Calculated properties

Calculations on Hf2Pd [I4/mmm] (r2SCAN structure) with LAK + Boltzmann transport with a constant mean free path (remark: the same calculation in r2SCAN missed its lab check) yield an apparent carrier density from the size of the mean Hall coefficient at 295 K of 4.45 ×10²² cm⁻³ and a Hall mobility at 295 K per nm of mean free path of 1.16 cm²/(V s).
Calculations on the reaction O-H* + SiH3(NiPr2) → O-SiH3* + HNiPr2 (first ligand exchange) on α-cristobalite SiO2(101) with 4.9 single Si-OH groups per nm² (slab model with a 1.63 nm² lateral cell) with ωB97M-V//r2SCAN+rVV10 with a CCSD(T) cluster correction (remark: not checked against measurements) yield an adsorption energy before reaction (negative if bound) of -0.82 eV, a reaction energy (from the separated reactants to the separated products) of -0.78 eV, a reaction energy (from the separated reactants to the adsorbed products, before desorption) of -1.24 eV and a desorption energy of the gaseous product of 0.46 eV.
Calculations on the gas-phase ligand exchange ZnCl2 + Zn(C2H5)2 → Zn(C2H5)Cl + Zn(C2H5)Cl with ωB97X-D3(BJ) yield a Zn-Cl distance (reacting bond in the first reactant) of 2.08 Å, a Zn-Cl Mayer bond order (reacting bond in the first reactant) of 1.10, a Hirshfeld charge on the Zn in the first reactant of 0.56 e, a Zn-C distance (reacting bond in the second reactant) of 1.96 Å, a Zn-C Mayer bond order (reacting bond in the second reactant) of 0.97 and a Hirshfeld charge on the Zn in the second reactant of 0.48 e.
Calculations on the complex formed by a substitutional Sb atom and the N interstitial (Sb_Si–N_i) in c-Si (charge 0, Cs symmetry, local vibrational mode: the 3rd highest of 3, mostly of atoms other than the defect's N) with RPBE at r2SCAN's lattice yield a harmonic wavenumber (64-site cell, one k-point) of 562 cm-1.
Calculations on Ru(CH2C(CH)CH2)(CO)3 adsorbed on Al-terminated RuAl(100) with rev-vdW-DF2 yield a net Bader charge on the adsorbate of -2.71 e, a work function change on adsorption (one adsorbate per 1.61 nm²) of 0.82 eV and a highest harmonic wavenumber of the adsorbate of 3071 cm-1.
Calculations on surface-bound Al(2,4-pentanedionate)I2 on IrAl (110), Al/Ir-terminated (acac: acetylacetonate) with optB88-vdW//rev-vdW-DF2 (remark: the same calculation in rev-vdW-DF2 missed its lab check; some starts fell apart, so it may be short-lived) yield an adsorption energy (negative if bound) of -2.31 eV and a formation energy (against Al(s), CH4(g), H2O(g), HI(g) and H2(g)) of -1.30 eV.
With ωB97M-V//ωB97X-D3(BJ), we obtain for the gas-phase reaction HN(CH3)2 + Si(OH)3(Si(OH)3) → SiH(OH)3 + Si(OH)3(N(CH3)2) (second reactant: a molecular model of an oxygen vacancy, which is an Si-Si bond; surface modeled: silica) (remark: not checked against measurements) a transition-state enthalpy at 298 K (relative to the separated reactants, singlet path, step 2 of 2) of 12.2 kJ/mol.
Calculations on a surface Ti atom (bonded to 2 O and 3 N, and to N of the adsorbate; 1.1 Å below the adsorbate-free surface's top heavy atom; one of 2 alike) beside intact adsorbed NO on TiN(111), with a full layer of O in the places of the next N, and H on one O in three (coverage 1.08 per nm²) with PBEsol ΔSCF on r2SCAN+rVV10 geometries (remark: its lab check passed, but had no case like this; an idealized termination; a bond of the surface opens) yield a core-level Ti 2p3/2 binding-energy shift (relative to the substrate's own line) of 0.28 eV.
Calculations on gaseous MoOCl(NEtMe) (name: chloro(ethylmethylamido)oxomolybdenum) with B2GP-PLYP-D3(BJ)//ωB97X-D3(BJ) (remark: not checked against measurements; a ground state's spin is unsure; spin-contaminated) yield an adiabatic ionization energy of 7.39 eV.
Calculations on AlN in the wurtzite structure with 2.08% C and 2.08% O anion substitution (Al48CN46O supercell, cell shape and volume relaxed to zero stress) with DFT-PBEsol (remark: the same calculation in r2SCAN+rVV10 missed its lab check) yield an electromechanical coupling kt² of 6.2 %.
With RPBE, we obtain for one adsorbed Al atom at a B-type step (triangular microfacet) of Al(111) with an alternating Al–Sb step edge (remark: the same calculation in r2SCAN+rVV10 missed its lab check on barriers; the added element's arrangement is assumed) a hopping barrier on the upper terrace of 0.072 eV.
Calculations on MoOF4 adsorbed on a full inhibitor layer of acetylacetone (enol) (bound by Hacac → C5H7O2* + ½ H2; 2.7 per nm²), less one molecule per cell, on bare W(110) (1.48 nm² cell) with r2SCAN+rVV10 yield a shortest distance from the molecule's O to the surface's W of 1.98 Å, a shortest distance from the molecule's Mo to the surface's W of 2.66 Å, a height of the precursor's Mo above the undisturbed layer's top heavy atom of -1.2 Å and a net Bader charge of the adsorbed molecule of -1.93 e.
Calculations on the gas-phase dissociative electron attachment e⁻ + Bi(OMe) → Bi + OCH3⁻ with PBE0-D3(BJ)//ωB97X-D3(BJ) (remark: not checked against measurements) yield a thermochemical threshold energy at 0 K of 0.72 eV.
With DFT-HSE06, we obtain for N_i in a supercell of m-HfO2(001) between TaN(001) electrode slabs (2.2 Å from the terminating plane of the electrode at interface 1, density per area 7.5×10¹³ cm⁻²) (remark: one site in one model; includes another atom's leaving its site) a number of Bader electrons that the electrode gains from the defect of -0.17 and a Bader charge of the N atom of -1.71 e.
With DFT-HSE06, we obtain for an N atom (bonded to 1 Si at 1.71 Å and 3 Al at 1.85 to 1.98 Å; 0.6 Å into the amorphous Al2O3 from the interface) in a stack of a-Al2O3 on a-Si3N4 (remark: one small model of the interface) an intrinsic-atomic-orbital (IAO) charge of N (ground state) of -1.14 e.
Calculations on 6-atom Sb cluster on a free-standing MoS2 monolayer with 1/16 of the top-layer S atoms removed (most stable configuration found, no reaction with the surface) with rev-vdW-DF2 (remark: the same calculation in r2SCAN+rVV10 missed its lab check) yield a binding energy per atom against free atoms (positive if bound) of 2.80 eV.
Calculations on an unsupported r-HfO2(111) film (R3, 2 cation layers) (planes indexed in a 5.1 Å × 5.1 Å × 5.1 Å cell, no surface passivation, +/− faces refer to the polarization as cleaved) with r2SCAN+rVV10 (remark: not checked against measurements; the film left that phase as it relaxed, and what it became depends on the search) yield an effective coordination number in cation layer 1 (counted from the polarization's positive face) of 6.9 and an effective coordination number in cation layer 2 (counted from the polarization's positive face) of 6.9.
With transition-state theory on CCSD(T)//PBE0-D3(BJ) with Lindemann falloff, we obtain for the gas-phase reaction Al(N(CH3)2)Br2 → AlHBr2 + CH3NCH2 (remark: the same calculation in ωB97M-V missed its lab check on main-group rates; the saddle lies below the separated products) a log10 of the rate constant in s⁻¹ (300 °C, in 100 Pa of N2) of -2.0.
With DFT-r2SCAN, we obtain for an O atom (bonded to 2 Ga and 1 Zn at 1.84 to 1.98 Å) (the lower in coupling of 2 such) in amorphous InGaZnO4 (defect-free, quenched sample 7) (remark: such values missed their lab check; a learned potential made the glass; the sign means little, as η is near 1) a quadrupole coupling C_Q of ¹⁷O of 5.05 MHz and a field-gradient asymmetry η of 0.96.
Calculations on a free pair of neutral chromium and arsenic atoms (head-on impact, CM-frame energies, lowest electronic state obtained) with scalar-relativistic r2SCAN (remark: not checked against measurements) yield a distance of closest approach (at 1 eV) of 1.762 Å, a distance of closest approach (at 3 eV) of 1.669 Å, a distance of closest approach (at 10 eV) of 1.494 Å, a distance of closest approach (at 30 eV) of 1.274 Å, a distance of closest approach (at 100 eV) of 1.012 Å and a distance of closest approach (at 300 eV) of 0.776 Å.
With DFT-r2SCAN, we obtain for an In atom (neighbours O at 2.13, 2.14, 2.16, 2.24, 2.28 and 2.29 Å; nearest metal Zn at 3.02 Å; 4.77 Å from the defect) at interstitial H (charge 0; as H on metal; nearest metals Zn at 1.7 Å, Zn at 1.8 Å, Zn at 2.5 Å, Zn at 3.1 Å and In at 3.3 Å) in amorphous InZnO_x (In/Zn = 1/2) (remark: a learned potential made the glass; the structure isn't a minimum in HSE06; this form is never the stable one in HSE06) a net s spin on the atom (in its PAW sphere) of -0.002 electrons, a net p spin on the atom (in its PAW sphere) of -0.001 electrons and a net d spin on the atom (in its PAW sphere) of 0.002 electrons.
Calculations on the gas-phase dissociation OsI2 → OsI + I with B2GP-PLYP-D3(BJ)//ωB97X-D3(BJ) (remark: not checked against measurements; includes a large, rough spin-orbit shift) yield a bond dissociation energy at 0 K of 3.08 eV.
With ωB97M-V without VV10//ωB97X-D3(BJ), we obtain for gaseous ReCl2 (name: rhenium dichloride) a dipole moment of 0.00 D.
With rev-vdW-DF2, we obtain for the bond-breaking step that turns adsorbed CH2N into adsorbed CH2 plus nitrogen adatom on Ni/Si-terminated NiSi(111) a C-N distance in the transition state (breaking bond) of 2.49 Å, a magnitude of the transition state's imaginary frequency (rigid slab) of 247 cm-1, a net Bader charge on the adsorbate in the transition state of -2.47 e and a zero-point correction to the forward barrier of -0.12 eV.